With PET-MAD-S 1.6 (machine-learned potential), we obtain for Sn3C2Ge (space group P3m1) (remark: without LO-TO splitting) a top optical phonon of 598 cm⁻¹.

Calculations on LiZnN (space group F-43m) (+0.8% biaxial strain in the (110) plane) with PBEsol yield an energy relative to the unstrained cell of 0.910 meV/atom and a mean in-plane stress, positive in tension of 2.130 GPa.

Calculations on ZnSiN2 (space group R3m) (at 10 GPa) with HSE06 yield a calculated smallest direct gap of 2.309 eV.

Calculations on Co₃Cu₅ (space group P6̄m2, hexagonal) with AM05 yield a density of states within about 0.2 eV of the Fermi level of 1.340 states/eV per atom, a spin polarisation near the Fermi level of -76.35 % and a largest spin moment on one atom of 1.650 μB.

Calculations on cubic BaCl2 (space group Fm-3m) with PBE (remark: without LO-TO splitting) yield a top optical phonon of 153 cm⁻¹.

Calculations on Hg₂CdSeTe₂ (space group P3m1, trigonal) ([11̄00]–[112̄0] shear strain: +5.4%) with PBE yield a mean distance to the nearest neighbour of 2.783 Å, a shortest distance from Hg to its first shell of neighbours of 2.719 Å and a longest distance from Hg to its first shell of neighbours of 2.860 Å.

With PET-OMat-S (machine-learned potential), we obtain for SnAg₂Pd (space group Fm3̄m, cubic) an elastic constant C11 of 79.24 GPa, an elastic constant C12 of 98.27 GPa and an elastic constant C44 of 49.21 GPa.

Calculations on HfFe₂BaO₆ (space group P4/mmm, tetragonal) with BLYP yield a net moment of 0.5 μB per atom.